DFT results

| Compound | Symmetry | Case | Functional | Remark | Result |
|---|---|---|---|---|---|
| ZrTi₂Ni₉(101̄1) surface | R3̄m, no. 166 | spin-paired calculation | r2SCAN | - | specific surface energy 2.54 J m⁻² |
| LaAlTeO₆ | P3̄1c, no. 163 | - | HSE06 | - | V/N 12.9 Å^3/atom |
| SrGd2O4 | Pnma | (100) surface | r2SCAN | - | specific surface energy 1.07 J m⁻² |
| Rb6OBr4 | R-3c | - | HSE06 | - | computed smallest valence-to-conduction band separation at the same k-point 2.79 eV |
| La₄RhAu₃ | Pmm2, no. 25 | - | r2SCAN | - | B_0 71 GPa |
| Lu₆Ge₄O₁₇ | P2/c, no. 13 | - | r2SCAN | - | magnetization M 0.00 μB per atom |
| Y₃Cu₃Sb₄ | I4̄3d, no. 220 | - | r2SCAN+rVV10 | - | V/N 21.7 Å^3/atom |
| Sr₃PdAs₂ | Pnma, no. 62 | bromine interstitial (Brᵢ) | a hydrogen-like model (on r2SCAN+rVV10's band mass) | a hydrogen-like estimate | acceptor ionization energy ΔE_A from the valence band edge 0.02 eV; depth of the defect's deepest level from the nearer band edge 0.02 eV |